Simulation summary

| crystal | symmetry | system | functional | remark | CBM depth below vacuum [eV] |
|---|---|---|---|---|---|
| Cs3Yb(SO4)3 | Cc | (010) surface, ending in Cs (out of CsO) over O (out of CsO) and Cs, from the bulk band edges | r2SCAN meta-GGA | - | 4.8 |
| monoclinic PrVO₃ | P2₁/c, no. 14 | (101̄) surface, terminated by 2 O over O, from the bulk band edges | r²SCAN+U | 4f levels left out | 2.6 |